Computed values

Ru4Ge3Si (space group R3) (-0.75% biaxial strain in the (0001) plane) was studied in r2SCAN, where its volume equals 13.9 Å³ per atom. ScIn2GaO6 (space group R3) (+1.5% biaxial strain in the (10-10) plane) was studied in SevenNet-l3i5 (machine-learned potential), where its volume equals 12.3 Å³ per atom. Sr2SnTiO6 (space group P4/mmm) (started as P4mm) was studied in PBE, where its volume equals 13.2 Å³ per atom. LaScAl2O6 (space group R32) was studied in PBE, where its volume equals 10.5 Å³ per atom. GaAl2As3 (space group Cmcm) was studied in PBE, where its volume equals 23.0 Å³ per atom. Within PBE+D3(BJ), BiSbSeTe2 (space group R3m) (at 3 GPa) is found to have a volume of 28.9 Å³ per atom. Within PBEsol, La2CoSiO6 (space group P4/mmm) is found to have a volume of 10.7 Å³ per atom. NbSi3C4 (space group P3m1) was studied in GFN1-xTB (tight binding), where its volume equals 11.9 Å³ per atom.